Computed values

| Formula | Symmetry | Functional | Net magnetic moment [μB/atom] |
|---|---|---|---|
| trigonal IrAlInO₆ | P3̄1c, trigonal | DFT-r2SCAN | 0.0 |